MACE-MPA-0 (machine-learned potential) predicts that SbNi2GaO6 in R3, no. 146 has a cell volume per atom of 10.7 A^3/atom.

PBEsol gives TaCo5 in C2/m, no. 12 a net magnetization of 0.83 μ_B/atom.

HISS+SOC gives Ta5Ru in Cmmm, no. 65 (+3% shear strain between [010] and [100]) a near-Fermi-level density of states (DOS, window half-width ≈ 0.2 eV) of 0.602 states/eV per atom, an energy difference ΔE with respect to the unstrained lattice of 3.256 meV per atom and a shear component of the stress tensor of 2.070 GPa.

PBEsol+D3(BJ) gives LiCu2F6 in P321, no. 150 (remark: doubtful: it includes the strain energy of another functional's geometry) a heat of formation of -1.66 eV per atom.

SevenNet-l3i5 (machine-learned potential) predicts that TiPtGe in P2_1/m, no. 11 (on the lattice of VPtGe) (remark: doubtful: it relaxed to a cell whose proportions differ from the given one's by over 8%) has a K0 of 127 GPa.

MACE-MPA-0 (machine-learned potential) predicts that CrRh4 in I4/m, no. 87 has an elastic stiffness coefficient c44 of 174.4 GPa, a νH of 0.270, a longitudinal acoustic velocity (polycrystalline average) of 6.328 km/s, an isotropic aggregate VS of 3.550 km/s and a θD from elastic constants of 490.1 K.

r2SCAN gives LaAlTiO5 in C2/c, no. 15 (on the lattice of LaAlSiO5) an energy at which optical absorption first reaches 10 per micrometre of 5.107 eV, an optical reflectivity at a wavelength of 589 nm of 12.99 %, a real part of the complex refractive index at 589 nm of 2.127, an extinction coefficient at 589 nm of 0.000, a real part of the complex refractive index at 193 nm of 2.540 and an extinction coefficient at 193 nm of 0.895.

DD-r2SCANH predicts that MgZnSSe in Pm (+1.6% biaxial strain in the (001) plane, other dimensions held) has a calculated min. direct gap of 3.647 eV.

SevenNet-l3i5 (machine-learned potential) gives Ti2Co3Mg2 in R3m, no. 160 a cell volume per atom of 14.3 A^3/atom.

LDA gives Sn5S7 in P-3m1, no. 164 a cell volume per atom of 22.0 A^3/atom.

revTPSS predicts that CrIr2Rh in P4/mmm, no. 123 (remark: doubtful: it includes the strain energy of another functional's geometry) has a heat of formation of -0.18 eV per atom.

PBEsol gives Mo2ZnC in R-3m a heat of formation of -0.01 eV per atom.

r2SCAN predicts that InHfTi2N4 in P2/m has a heat of formation of -1.28 eV per atom.

SG4 predicts that ScCu7O12 in Im-3, no. 204 has a near-Fermi-level density of states (DOS, window half-width ≈ 0.4 eV) of 0.431 states/eV per atom.

r2SCAN+rVV10 gives La12NiAuIn4 in P-62m, no. 189 a cell volume per atom of 31.0 A^3/atom.

r2SCAN predicts that Ge3SeTe2 in Pmmn, no. 59 (-1.2% uniaxial strain along [100]) has a maximum first-shell Te–neighbour separation r_max of 3.108 angstrom and a mean transverse strain ε_trans of 0.214 %.

PBEsol predicts that alpha-Ti (-0.5% biaxial strain in the (11-20) plane) has a near-Fermi-level density of states (DOS, window half-width ≈ 0.2 eV) of 1.133 states/eV per atom, an average band velocity magnitude at EF of 2.546 10⁵ m/s, an energy difference ΔE with respect to the unstrained lattice of 0.694 meV per atom and an avg. in-plane stress (+ = tension) of -0.926 GPa.

PBEsol gives BaCuPTe4 in I-4 a lowest optical phonon frequency at Γ (imaginary shown as negative) of 24.39 cm-1.

r2SCAN+D3(BJ) gives HfSn4S4Se6 in P3m1, no. 156 (+1% biaxial strain in the (0001) plane) a median photon energy hν for optical transitions of 4.911 eV, an energy difference ΔE with respect to the unstrained lattice of 2.152 meV per atom and an avg. in-plane stress (+ = tension) of 1.418 GPa.

r2SCAN gives In4AlP3As2 in Imm2, no. 44 a density of 4.738 g cm⁻³, an average nearest-neighbor distance of 2.502 angstrom, a unit-cell parameter a of 4.162 angstrom, a b-axis lattice constant of 20.89 angstrom, a lattice parameter c of 5.876 angstrom and an In-site bond length averaged over the 4 nearest neighbours of 2.591 angstrom.

HSE06 predicts that PuIn3 in Pm-3m, no. 221 (remark: not the ground state) has a cell volume per atom of 25.1 A^3/atom.

HSE06+D3 gives SnGe2SSe5 in Cm, no. 8 a cell volume per atom of 23.9 A^3/atom.

PBEsol predicts that Mg7P3 in P6_3mc, no. 186 has a cell volume per atom of 19.4 A^3/atom.

PET-OMat-S (machine-learned potential) gives BaVMnP2 in I-4m2, no. 119 a heat of formation of -0.82 eV per atom.